Computed values

At the TASK on r2SCAN+rVV10 geometries level, hexagonal 2H-WSe2 (P63/mmc) with W sites 4.17% occupied by Re (6.7×10²⁰ dopants/cm³) (bulk layered crystal, periodic array of neutral dopants, at the undoped r2SCAN+rVV10 lattice, site symmetry mm2, no spin-orbit coupling) (remark: not checked against measurements; another form is close in energy, and other methods may prefer it; other states lie between the host-like edges) shows a theoretical change in the gap between the host-like VBM and CBM on doping of 0.000 eV.
According to DFT-r2SCAN, Ge-site-doped SiGe (F-43m) with 8.7×10²⁰ C atoms per cm³ (3.7% of that sublattice) (ordered alloy, periodic dopants in charge state q = 0, undoped lattice parameters from r2SCAN, w/o SOC) (remark: the same calculation in HSE06 missed its lab check; other states lie between the host-like edges) has a theoretical change in the gap between the host-like VBM and CBM on doping of -0.049 eV.
According to HSE06 on r2SCAN geometries, As-site-doped GaAs (F-43m) with 8.1×10²⁰ Te atoms per cm³ (3.7% of that sublattice) (periodic neutral impurities, r2SCAN lattice of the undoped host, spin-orbit coupling neglected) (remark: this method missed its lab check) has a theoretical change in the gap between the host-like VBM and CBM on doping of 0.000 eV.
At the r2SCAN on r2SCAN+rVV10 geometries level, 2H-WSe2 (P63/mmc) with Nb on 12.5% of the W sites (2.0×10²¹ cm⁻³) (bulk layered crystal, periodic array of neutral dopants, at the undoped r2SCAN+rVV10 lattice, no spin-orbit coupling) (remark: the same calculation in HSE06 missed its lab check) shows a theoretical change in the gap between the host-like VBM and CBM on doping of -0.086 eV.
At the TASK on r2SCAN geometries level, heavily antimony-doped SnO2 (P42/mnm) with 3.12% tin-site substitution (8.6×10²⁰ cm⁻³) (periodic neutral impurities, r2SCAN lattice of the undoped host, spin-orbit coupling neglected) (remark: the same calculation in HSE06 missed its lab check) shows a theoretical change in the gap between the host-like VBM and CBM on doping of -0.140 eV.
At the DFT-r2SCAN level, monoclinic β-Ga2O3 (C2/m) with 2.5% of the Ga atoms replaced by In (9.5×10²⁰ cm⁻³) (periodic supercell, dopant charge state q = 0, site next to 6 O, undoped r2SCAN cell parameters, SOC not included) (remark: the same calculation in HSE06 missed its lab check) shows a theoretical change in the gap between the host-like VBM and CBM on doping of 0.017 eV.
At the TASK on r2SCAN geometries level, InAs (F-43m) with Zn on 6.25% of the In sites (1.1×10²¹ cm⁻³) (periodic array of neutral dopants, at the undoped r2SCAN+rVV10 lattice, no spin-orbit coupling) (remark: the same calculation in HSE06 missed its lab check) shows a theoretical change in the gap between the host-like VBM and CBM on doping of 0.007 eV.
According to LAK on r2SCAN geometries, Sb-doped InGaZnO4 (R3m, 11.1% of Zn sites substituted, 1.4×10²¹ cm⁻³) (layered Ga/Zn ordering, periodically repeated neutral impurities, r2SCAN lattice of the pure host crystal, spin-orbit coupling not included) (remark: the same calculation in HSE06 missed its lab check) has a theoretical change in the gap between the host-like VBM and CBM on doping of 0.711 eV.
At the LAK on r2SCAN geometries level, Ge-substituted InAs (F-43m, In-site dopant fraction 6.25%, dopant concentration 1.1×10²¹ cm⁻³) (periodically repeated neutral impurity, at the pure host's r2SCAN+rVV10 lattice constants, SOC not included) (remark: the same calculation in HSE06 missed its lab check) shows a theoretical change in the gap between the host-like VBM and CBM on doping of -0.230 eV.
According to HSE06 on r2SCAN geometries, Be-doped ZnO (P63mc, 6.25% of Zn sites substituted, 2.6×10²¹ cm⁻³) (periodic neutral impurities, r2SCAN lattice of the undoped host, spin-orbit coupling neglected) (remark: this method missed its lab check) has a theoretical change in the gap between the host-like VBM and CBM on doping of 0.089 eV.
At the TASK on r2SCAN geometries level, 3C-SiC (F-43m) with N on 1.56% of the C sites (7.6×10²⁰ cm⁻³) (periodic array of neutral dopants, at the undoped r2SCAN lattice, no spin-orbit coupling) (remark: the same calculation in HSE06 missed its lab check) shows a theoretical change in the gap between the host-like VBM and CBM on doping of -0.025 eV.
According to TASK on r2SCAN geometries, InGaZnO4 (R3m) with Tl on 11.1% of the In sites (1.4×10²¹ cm⁻³) (crystal with Ga and Zn in separate layers, periodic array of neutral dopants, at the undoped r2SCAN lattice, no spin-orbit coupling) (remark: the same calculation in HSE06 missed its lab check) has a theoretical change in the gap between the host-like VBM and CBM on doping of -0.227 eV.
According to DFT-r2SCAN, crystalline silicon (Fd-3m) doped to 1.5×10²¹ cm⁻³ with substitutional thallium (3.12 atomic percent) (periodic neutral impurities, r2SCAN lattice of the undoped host, spin-orbit coupling neglected) (remark: the same calculation in HSE06 missed its lab check) has a theoretical change in the gap between the host-like VBM and CBM on doping of -0.252 eV.
According to LAK on r2SCAN geometries, C2/m β-Ga2O3 with 2.78% F-for-O substitution (1.6×10²¹ dopants per cm³) (periodically repeated neutral dopants, site with 3 Ga neighbors (1 tetrahedrally coordinated), r2SCAN lattice constants of the pristine host, site symmetry m, no SOC) (remark: the same calculation in HSE06 missed its lab check; another form is close in energy, and other methods may prefer it) has a theoretical change in the gap between the host-like VBM and CBM on doping of -0.092 eV.
At the HSE06 on r2SCAN geometries level, In-site-doped InP (F-43m) with 6.1×10²⁰ Mg atoms per cm³ (3.12% of that sublattice) (periodically repeated neutral impurity, at the pure host's r2SCAN+rVV10 lattice constants, SOC not included) (remark: this method missed its lab check) shows a theoretical change in the gap between the host-like VBM and CBM on doping of 0.030 eV.
At the LAK on r2SCAN geometries level, diamond-structure Ge (Fd-3m) in which Al replaces 0.781% of the atoms (N_Al = 3.4×10²⁰ cm⁻³) (neutral dopants in a periodic supercell, undoped r2SCAN lattice parameters, without SOC, CBM taken at L) (remark: the same calculation in HSE06 missed its lab check) shows a theoretical change in the gap between the host-like VBM and CBM on doping of -0.017 eV.
According to DFT-r2SCAN, InP (F-43m) with Si on 6.25% of the In sites (1.2×10²¹ cm⁻³) (periodic array of neutral dopants, at the undoped r2SCAN+rVV10 lattice, no spin-orbit coupling) (remark: the same calculation in HSE06 missed its lab check) has a theoretical change in the gap between the host-like VBM and CBM on doping of -0.087 eV.
According to DFT-r2SCAN, ZnO (P63mc) with Ca on 2.78% of the Zn sites (1.2×10²¹ cm⁻³) (periodic array of neutral dopants, at the undoped r2SCAN lattice, no spin-orbit coupling) (remark: the same calculation in HSE06 missed its lab check) has a theoretical change in the gap between the host-like VBM and CBM on doping of 0.087 eV.
According to LAK on r2SCAN geometries, 4H-SiC:P (P63mc, 0.781% of Si sites, [P] = 3.8×10²⁰ cm⁻³) (neutral impurity under periodic boundary conditions, cubic-like (k) site surrounded by 4 C, site-symmetry group 3m, cell held at the undoped r2SCAN lattice, without spin-orbit coupling) (remark: the same calculation in HSE06 missed its lab check; another form is close in energy, and other methods may prefer it) has a theoretical change in the gap between the host-like VBM and CBM on doping of -0.027 eV.
According to DFT-r2SCAN, Ga-substituted SiGe (F-43m, Si-site dopant fraction 6.25%, dopant concentration 1.5×10²¹ cm⁻³) (ordered alloy, periodic dopants in charge state q = 0, undoped lattice parameters from r2SCAN, w/o SOC) (remark: the same calculation in HSE06 missed its lab check) has a theoretical change in the gap between the host-like VBM and CBM on doping of -0.080 eV.
According to HSE06 on r2SCAN+rVV10 geometries, 2H-MoS2 (P63/mmc) with As on 2.08% of the S sites (7.7×10²⁰ cm⁻³) (bulk layered crystal, periodic array of neutral dopants, at the undoped r2SCAN+rVV10 lattice, no spin-orbit coupling) (remark: this method missed its lab check) has a theoretical change in the gap between the host-like VBM and CBM on doping of -0.125 eV.
According to TASK on r2SCAN geometries, diamond-structure Si (Fd-3m) in which Bi replaces 0.463% of the atoms (N_Bi = 2.3×10²⁰ cm⁻³) (periodic neutral impurities, r2SCAN lattice of the undoped host, spin-orbit coupling neglected) (remark: the same calculation in HSE06 missed its lab check) has a theoretical change in the gap between the host-like VBM and CBM on doping of -0.029 eV.
At the HSE06 on r2SCAN geometries level, 3C-SiC (F-43m) with Bi on 3.7% of the Si sites (1.8×10²¹ cm⁻³) (periodic array of neutral dopants, at the undoped r2SCAN lattice, no spin-orbit coupling) (remark: this method missed its lab check) shows a theoretical change in the gap between the host-like VBM and CBM on doping of -0.070 eV.
According to DFT-r2SCAN, InGaZnO4 (R3m) with Y on 25% of the Ga sites (3.1×10²¹ cm⁻³) (crystal with Ga and Zn in separate layers, periodic array of neutral dopants, at the undoped r2SCAN lattice, no spin-orbit coupling) (remark: the same calculation in HSE06 missed its lab check) has a theoretical change in the gap between the host-like VBM and CBM on doping of 0.182 eV.